Calculated properties

With DFT-HSE06, we obtain for tetragonal ordered InP₀.₂₅As₀.₂₅Sb₀.₅ (P4̄m2, no. 115) an average volume per atom of 30.8 A^3/atom.

With DFT-r2SCAN, we obtain for cubic HfMg₂O₄ (Fd3̄m, no. 227) (at 8 GPa) an average volume per atom of 10.8 A^3/atom.

Calculations on hexagonal Al₄Ge₂Y₃ (P6̄2m, no. 189) with DFT-r2SCAN yield an average volume per atom of 20.3 A^3/atom.

With DFT (LDA), we obtain for tetragonal ordered Ta₁.₅Nb₁.₅Ru (I4mm, no. 107) an average volume per atom of 16.2 A^3/atom.

With DFT-HSE06, we obtain for CoPSe (P213) an average volume per atom of 14.3 A^3/atom.

With rVV10, we obtain for Hf2Zr2SeS4Te3 (Pm) an average volume per atom of 26.7 A^3/atom.

With vdW-DF-C09, we obtain for cubic ordered RbMg₀.₅Cd₀.₅F₃ (Fm3̄m, no. 225) (+2.25% biaxial strain in the (001) plane) an average volume per atom of 15.7 A^3/atom.

With DFT (LDA), we obtain for trigonal ordered Al₀.₂₅Ga₀.₇₅SeF (P3m1, no. 156) an average volume per atom of 20.2 A^3/atom.